Calculated properties

r2SCAN+rVV10 run on Sr2Pd2Si [C2/c, no. 15] finished: volume = 23.1 Å^3/atom
HSE06 run on Mg2NbN3 [C2/c, no. 15] finished: volume = 12.2 Å^3/atom